Computed values

compound  symmetry  theory  conduction-band effective mass [mₑ]
PbZrO3  Pnma, #62  r2SCAN  0.41